evGW0@PBEsol predicts that Al4Se3S3 [Cm] (-1% uniaxial strain along [001]) has a calculated VBM–CBM gap of 2.49 eV. SCAN+rVV10 predicts that tetragonal FeN (iron mononitride) [I4/mmm, #139] has a calculated VBM–CBM gap of 0.00 eV.